{"compound": "CoSi2", "space_group": "Fm-3m", "system": "fluorite-type structure, under a constant hydrostatic pressure of 8 GPa, in tension along [100], other stresses relaxed, stress and strain counted from the hydrostatic state", "method": "r2SCAN meta-GGA", "remark": "run without spin, though a magnetic state lies lower at the highest stress", "deformation enthalpy at 1% elongation [meV atom⁻¹]": 0.6, "deformation enthalpy at 2.5% elongation [meV atom⁻¹]": 3.5, "deformation enthalpy at 5% elongation [meV atom⁻¹]": 13.0, "deformation enthalpy at 7.5% elongation [meV atom⁻¹]": 27.9, "deformation enthalpy at 10% elongation [meV atom⁻¹]": 47.5, "deformation enthalpy at 12.5% elongation [meV atom⁻¹]": 71.1}
{"compound": "TaN", "space_group": "P-6m2", "system": "WC-type structure, under a constant hydrostatic pressure of 4 GPa, in shear on (0001) along [1-100], other stresses relaxed, stress and strain counted from the hydrostatic state", "method": "r2SCAN meta-GGA", "enthalpy change on shearing to 1.4% strain at constant pressure [meV atom⁻¹]": 1.7, "enthalpy change on shearing to 3.5% strain at constant pressure [meV atom⁻¹]": 10.6, "enthalpy change on shearing to 7% strain at constant pressure [meV atom⁻¹]": 41.7, "enthalpy change on shearing to 10.5% strain at constant pressure [meV atom⁻¹]": 91.2, "enthalpy change on shearing to 14% strain at constant pressure [meV atom⁻¹]": 154.5, "enthalpy change on shearing to 16.1% strain at constant pressure [meV atom⁻¹]": 195.5}
{"compound": "aluminum nitride", "space_group": "P6₃mc", "system": "WZ structure, constant hydrostatic P = 8 GPa, tension ∥ [21̄1̄0], other σij relaxed, σ and ε referenced to the hydrostatic state at P", "method": "r2SCAN meta-GGA", "deformation enthalpy at 13.8% elongation [meV atom⁻¹]": 154.9, "deformation enthalpy at 14.4% elongation [meV atom⁻¹]": 166.2, "deformation enthalpy at 14.7% elongation [meV atom⁻¹]": 171.8}
{"compound": "indium phosphide", "space_group": "F4̄3m", "system": "stretched along [111] with all other stress components relaxed to a constant 8 GPa hydrostatic pressure, stress and strain in excess of their hydrostatic values", "method": "r2SCAN meta-GGA", "deformation enthalpy at 27.5% elongation [meV atom⁻¹]": 555.2, "deformation enthalpy at 30% elongation [meV atom⁻¹]": 625.6}
{"compound": "molybdenum", "space_group": "Im3̄m", "system": "shear plane (112), shear direction [1̄1̄1], isotropic tension held at 2 GPa, remaining stresses relaxed, with the hydrostatically expanded crystal as the stress and strain reference", "method": "r2SCAN meta-GGA", "enthalpy change on shearing to 1.4% strain at constant pressure [meV atom⁻¹]": 1.3, "enthalpy change on shearing to 3.5% strain at constant pressure [meV atom⁻¹]": 8.1, "enthalpy change on shearing to 7% strain at constant pressure [meV atom⁻¹]": 32.3, "enthalpy change on shearing to 10.5% strain at constant pressure [meV atom⁻¹]": 71.0, "enthalpy change on shearing to 14% strain at constant pressure [meV atom⁻¹]": 121.1, "enthalpy change on shearing to 15.8% strain at constant pressure [meV atom⁻¹]": 149.0}
{"compound": "tantalum", "space_group": "Im3̄m", "system": "stretched along [100] with all other stress components relaxed to a constant 8 GPa hydrostatic pressure, stress and strain in excess of their hydrostatic values", "method": "r2SCAN meta-GGA", "deformation enthalpy at 15% elongation [meV atom⁻¹]": 145.3, "deformation enthalpy at 16.5% elongation [meV atom⁻¹]": 168.2, "deformation enthalpy at 17.5% elongation [meV atom⁻¹]": 183.4, "deformation enthalpy at 18.1% elongation [meV atom⁻¹]": 192.6, "deformation enthalpy at 18.8% elongation [meV atom⁻¹]": 201.7, "deformation enthalpy at 20% elongation [meV atom⁻¹]": 218.7}